First-principles data

[r²SCAN] cubic Mo in Im-3m, #229, pair of substitutional magnesium (replacing molybdenum) and interstitial oxygen atoms, 108-site supercell, pair separation 2.20 Å, 4 common host neighbors, O coordinated by 5 Mo: shortest O-Mo interatomic distance = 1.94 Å
[r²SCAN] Mo2C in Pbcn, interstitial O, most stable site, O next to 4 Mo, host C displaced off the lattice sites: shortest O-Mo interatomic distance = 1.92 Å, offset of the oxygen atom from the closest occupied molybdenum site (perfect-crystal position) = 1.72 Å, shortest O–V_C distance = 1.9 Å